Computed values

Compound, System, Method, Remark, Result
a free-standing (101) film of 6 cation layers cut from anatase (I41/amd) TiO2, "2×1 cell, bare, doped with 1 Ce for Ti per 39 Å² cell, dopants in the second cation layer", PBEsol on r2SCAN+rVV10 geometries, not checked against measurements, solution energy (taking up fluorite CeO2 and giving off rutile TiO2) 1.824 eV per Ce; dopant-induced shift in the vacuum-level step ΔE_vac (dopant side minus far side) 0.00 eV
"freestanding HfO2 membrane with (001) faces and 6 cation layers, derived from the monoclinic P21/c polymorph", "2×1 cell, bare, 1 Ce_Hf per 53 Å² cell, dopants in the middle layers", r2SCAN+rVV10, not checked against measurements, "incorporation energy per Ce dopant from fluorite-structure CeO2, with monoclinic HfO2 as by-product 0.886 eV per Ce; unsigned change in vacuum-level step relative to the undoped film 0.00 eV"